Calculated properties

| Crystal | System | Method | Remark | C_Q(¹⁷O) [MHz] |
|---|---|---|---|---|
| amorphous In-Ga-Zn oxide (In:Ga:Zn = 2:1:2) | O atom (bonded to 2 Ga and 1 Zn; 3.78 Å from the defect) at interstitial H (charge -1; as a hydroxyl; nearest metals Zn at 2.4 Å, Ga at 2.5 Å, Ga at 2.6 Å, In at 2.8 Å and Ga at 2.8 Å) | HSE06 on r²SCAN geometries | such values missed their lab check; a learned potential made the glass; the structure isn't a minimum in HSE06; it may ionize in a larger cell; metals trap two of the electrons, and in HSE06 such forms are almost never as stable as charge +1; includes a lasting rearrangement of the glass | 5.17 |